Calculated properties

crystal  space group  theory  remark  result
In2AlAs2Sb  P3m1, no. 156  DFT-PBEsol  -  lattice parameter a 4.307 Å; lattice parameter c 10.59 Å; volumetric mass density 5.153 g/cm3; average nearest-neighbor distance 2.583 Å
Sr2BiNbO6  Pmm2  DFT-PBEsol  doubtful  hole effective mass mh* harmonically averaged over directions 1.141 mₑ
WMoRuO9  P4mm, no. 99  SevenNet-0 (machine-learned potential)  -  volume 14 Å³/atom
Li2PbSn  P4/mmm, no. 123  MACE-MPA-0 (machine-learned potential)  -  E_form -0.3 eV atom⁻¹